DFT results

optB88-vdW//rev-vdW-DF2 run on SiH3SiH2SiH2 on Ni/Si-terminated NiSi(111) with 1.3 iPr-amd nm⁻² preadsorbed, 1.54 nm² cell, iPr-amd: N,N'-diisopropylacetamidinate (remark: the same calculation in rev-vdW-DF2 missed its lab check on clean surfaces; the clean surface's cell may differ in width) finished: change in adsorption energy relative to the clean surface (positive = weaker binding) = 0.02 eV